Simulation summary

Crystal; Space group; Method; Result
monoclinic CuAuSe4; P2/c, no. 13; r²SCAN; DOS at EF 0.018 per eV per atom
monoclinic CsAcZnO3; P2_1/m, no. 11; r²SCAN; "average volume of cesium atoms by Bader partitioning 35.6 Å3; average volume of zinc atoms by Bader partitioning 11.5 Å3; average volume of actinium atoms by Bader partitioning 23.7 Å3; average volume of oxygen atoms by Bader partitioning 17.8 Å3"
orthorhombic Sc12Ni5Bi; Immm, no. 71; r²SCAN; average volume per atom 19.9 Å^3/atom
tetragonal YMg6Ti; P4/mmm, no. 123; r²SCAN; "minimum Mg–Ti interatomic distance 3.09 Å; distance between nearest magnesium atoms 3.10 Å; minimum Y–Mg interatomic distance 3.24 Å"